Task: estimate the PET-MAD-S 1.6 (machine-learned potential) result for IrCuGe2 in Pnnm.
Answer: lowest ω<sub>opt</sub>(Γ) (< 0 if imaginary) 63.03 cm^-1

Q: What does PBE give for IrSnO<sub>4</sub> in Cmmm?
A: The lowest ω<sub>opt</sub>(Γ) (< 0 if imaginary) is 114.9 cm^-1.

Q: What does MACE-MPA-0 (machine-learned potential) give for Ge<sub>2</sub>BiSbTe<sub>5</sub> in Cm?
A: The lowest ω<sub>opt</sub>(Γ) (< 0 if imaginary) is -73.67 cm^-1.

Task: estimate the PBE result for CrMnTe<sub>2</sub> in P4/mmm.
Answer: lowest ω<sub>opt</sub>(Γ) (< 0 if imaginary) 46.17 cm^-1